We ran r2SCAN meta-GGA on intermetallic YAg2In (Fm-3m) and found that its shear modulus is 26.8 GPa, its Young's modulus is 72.9 GPa, its Poisson ratio is 0.36, its density is 8.29 g/cm³, its hydrostatic bulk modulus is 85.5 GPa and its universal anisotropy index is 2.3. When Mn2VSe6 (C2/m) is calculated with r2SCAN+rVV10, the shear modulus is 15.1 GPa, the Young's modulus is 39.7 GPa, the Poisson ratio is 0.32, the density is 5.47 g/cm³, the hydrostatic bulk modulus is 31.0 GPa and the universal anisotropy index is 4.5. We ran r2SCAN+U on NaHoNiWO6 (P21) and found that its shear modulus is 73.0 GPa, its Young's modulus is 189 GPa, its Poisson ratio is 0.29, its density is 7.77 g/cm³, its hydrostatic bulk modulus is 152 GPa and its universal anisotropy index is 0.05. We ran r2SCAN meta-GGA on TiNbPdAu (P4mm) and found that its shear modulus is 72.8 GPa, its Young's modulus is 192 GPa, its Poisson ratio is 0.32, its density is 11.1 g/cm³, its hydrostatic bulk modulus is 179 GPa and its universal anisotropy index is 1.1. When intermetallic Y2RuRhGa (Imm2) is calculated with r2SCAN meta-GGA, the shear modulus is 36.1 GPa, the Young's modulus is 98.2 GPa, the Poisson ratio is 0.36, the density is 7.53 g/cm³, the hydrostatic bulk modulus is 116 GPa and the universal anisotropy index is 1.3. When Co4MnSe8 (cobalt manganese selenide) (F-43m) is calculated with r2SCAN meta-GGA, the shear modulus is 30.2 GPa, the Young's modulus is 78.8 GPa, the Poisson ratio is 0.30, the density is 6.07 g/cm³, the hydrostatic bulk modulus is 67.3 GPa and the universal anisotropy index is 0.22. We ran r2SCAN meta-GGA on Nb4Co5As5 (I-4) and found that its shear modulus is 88.1 GPa, its Young's modulus is 225 GPa, its Poisson ratio is 0.28, its density is 7.79 g/cm³, its hydrostatic bulk modulus is 170 GPa and its universal anisotropy index is 0.01. When intermetallic Y3RuCu2 (P4/mmm) is calculated with r2SCAN meta-GGA, the shear modulus is 40.9 GPa, the Young's modulus is 106 GPa, the Poisson ratio is 0.29, the density is 6.71 g/cm³, the hydrostatic bulk modulus is 85.5 GPa and the universal anisotropy index is 0.09. We ran r2SCAN meta-GGA on BaGeMoO6 (P312) and found that its shear modulus is 38.2 GPa, its Young's modulus is 102 GPa, its Poisson ratio is 0.33, its density is 5.12 g/cm³, its hydrostatic bulk modulus is 92.6 GPa and its universal anisotropy index is 2.2. When intermetallic Rh2InAl (P4/mmm) is calculated with r2SCAN meta-GGA, the shear modulus is 83.3 GPa, the Young's modulus is 218 GPa, the Poisson ratio is 0.31, the density is 9.72 g/cm³, the hydrostatic bulk modulus is 189 GPa and the universal anisotropy index is 0.58. When Bi2ScInO6 (bismuth scandium indium oxide) (R3) is calculated with r2SCAN meta-GGA, the shear modulus is 36.6 GPa, the Young's modulus is 96.2 GPa, the Poisson ratio is 0.32, the density is 7.91 g/cm³, the hydrostatic bulk modulus is 82.5 GPa and the universal anisotropy index is 1.8. When BaSrNi2P2 (P-3m1) is calculated with r2SCAN meta-GGA, the shear modulus is 40.8 GPa, the Young's modulus is 104 GPa, the Poisson ratio is 0.28, the density is 5.35 g/cm³, the hydrostatic bulk modulus is 79.0 GPa and the universal anisotropy index is 0.09. We ran r2SCAN meta-GGA on intermetallic Ca2VIr3 (P63/mmc) and found that its shear modulus is 60.1 GPa, its Young's modulus is 160 GPa, its Poisson ratio is 0.33, its density is 11.2 g/cm³, its hydrostatic bulk modulus is 159 GPa and its universal anisotropy index is 0.81. When SeF4 (P212121) is calculated with r2SCAN+rVV10, the shear modulus is 3.8 GPa, the Young's modulus is 10.5 GPa, the Poisson ratio is 0.37, the density is 3.54 g/cm³, the hydrostatic bulk modulus is 12.4 GPa and the universal anisotropy index is 3.4. We ran r2SCAN+rVV10 on yellow-phase PbRbI3 and found that its shear modulus is 7.6 GPa, its Young's modulus is 19.9 GPa, its Poisson ratio is 0.30, its density is 5.28 g/cm³, its hydrostatic bulk modulus is 16.5 GPa and its universal anisotropy index is 0.97. We ran r2SCAN meta-GGA on intermetallic CoAu3Zn4 (P4/mmm) and found that its shear modulus is 33.7 GPa, its Young's modulus is 93.4 GPa, its Poisson ratio is 0.38, its density is 12.8 g/cm³, its hydrostatic bulk modulus is 135 GPa and its universal anisotropy index is 3.9. We ran r2SCAN+rVV10 on double perovskite LaNaCs2Cl6 and found that its shear modulus is 11.8 GPa, its Young's modulus is 30.2 GPa, its Poisson ratio is 0.28, its density is 3.29 g/cm³, its hydrostatic bulk modulus is 22.6 GPa and its universal anisotropy index is 0.85. As measured, LaNaCs2Cl6 (elpasolite, Fm-3m) has a density of 3.26 g/cm³ (single crystal, Ce-doped). When Sc3CuO (scandium copper oxide) (P4/mbm) is calculated with r2SCAN meta-GGA, the shear modulus is 68.7 GPa, the Young's modulus is 171 GPa, the Poisson ratio is 0.24, the density is 4.44 g/cm³, the hydrostatic bulk modulus is 112 GPa and the universal anisotropy index is 0.03. We ran r2SCAN meta-GGA on CaLaRhGe2 (calcium lanthanum rhodium germanide) (C2/m) and found that its shear modulus is 27.1 GPa, its Young's modulus is 72.0 GPa, its Poisson ratio is 0.33, its density is 6.10 g/cm³, its hydrostatic bulk modulus is 68.0 GPa and its universal anisotropy index is 1.4. When C8H18Cl2N2O2Zn (P-1) is calculated with r2SCAN+rVV10, the shear modulus is 5.7 GPa, the Young's modulus is 15.2 GPa, the Poisson ratio is 0.33, the density is 1.72 g/cm³, the hydrostatic bulk modulus is 14.2 GPa and the universal anisotropy index is 4.2. When LaBiO3 (lanthanum bismuth oxide) (R3c) is calculated with r2SCAN meta-GGA, the shear modulus is 18.3 GPa, the Young's modulus is 48.5 GPa, the Poisson ratio is 0.32, the density is 7.68 g/cm³, the hydrostatic bulk modulus is 39.3 GPa and the universal anisotropy index is 1.4. When CsCaYBr6 (cesium calcium yttrium bromide) (P-31c) is calculated with r2SCAN+rVV10, the shear modulus is 4.0 GPa, the Young's modulus is 10.8 GPa, the Poisson ratio is 0.33, the density is 3.39 g/cm³, the hydrostatic bulk modulus is 6.8 GPa and the universal anisotropy index is 6.1. When La4AsSe2S (P2/m) is calculated with r2SCAN+rVV10, the shear modulus is 41.5 GPa, the Young's modulus is 106 GPa, the Poisson ratio is 0.27, the density is 6.14 g/cm³, the hydrostatic bulk modulus is 76.7 GPa and the universal anisotropy index is 1.9. We ran r2SCAN meta-GGA on La4C5Cl2 (C2/m) and found that its shear modulus is 26.6 GPa, its Young's modulus is 68.9 GPa, its Poisson ratio is 0.30, its density is 4.99 g/cm³, its hydrostatic bulk modulus is 55.3 GPa and its universal anisotropy index is 2.5. When Fe3Co2Ir3 (Pmmm) is calculated with r2SCAN meta-GGA, the shear modulus is 75.4 GPa, the Young's modulus is 204 GPa, the Poisson ratio is 0.35, the density is 13.7 g/cm³, the hydrostatic bulk modulus is 234 GPa and the universal anisotropy index is 5.7. When intermetallic Ca3Ir (Pnma) is calculated with r2SCAN meta-GGA, the shear modulus is 20.3 GPa, the Young's modulus is 51.5 GPa, the Poisson ratio is 0.27, the density is 4.51 g/cm³, the hydrostatic bulk modulus is 34.7 GPa and the universal anisotropy index is 0.61. We ran r2SCAN+U on SrMg2VF8 (strontium magnesium vanadium fluoride) (Cmmm) and found that its shear modulus is 33.6 GPa, its Young's modulus is 89.6 GPa, its Poisson ratio is 0.33, its density is 3.56 g/cm³, its hydrostatic bulk modulus is 88.5 GPa and its universal anisotropy index is 4.2. We ran r2SCAN meta-GGA on intermetallic MgZrPdAu (F-43m) and found that its shear modulus is 31.3 GPa, its Young's modulus is 87.0 GPa, its Poisson ratio is 0.39, its density is 9.65 g/cm³, its hydrostatic bulk modulus is 130 GPa and its universal anisotropy index is 0.23. When Mn3Sc3Ge2Si (P-62m) is calculated with r2SCAN meta-GGA, the shear modulus is 70.6 GPa, the Young's modulus is 170 GPa, the Poisson ratio is 0.20, the density is 5.17 g/cm³, the hydrostatic bulk modulus is 95.0 GPa and the universal anisotropy index is 0.23. When intermetallic Ti2VCu (P4/mmm) is calculated with r2SCAN meta-GGA, the shear modulus is 47.6 GPa, the Young's modulus is 127 GPa, the Poisson ratio is 0.33, the density is 5.77 g/cm³, the hydrostatic bulk modulus is 127 GPa and the universal anisotropy index is 1.2. When intermetallic ScRuAl5 (P4/mmm) is calculated with r2SCAN meta-GGA, the shear modulus is 72.8 GPa, the Young's modulus is 179 GPa, the Poisson ratio is 0.23, the density is 3.93 g/cm³, the hydrostatic bulk modulus is 109 GPa and the universal anisotropy index is 0.29. We ran r2SCAN+rVV10 on PS (P21/c) and found that its shear modulus is 7.9 GPa, its Young's modulus is 20.0 GPa, its Poisson ratio is 0.27, its density is 2.18 g/cm³, its hydrostatic bulk modulus is 11.3 GPa and its universal anisotropy index is 4.6. Experimentally, PS (α, C2/c) has a density of 2.22 g/cm³.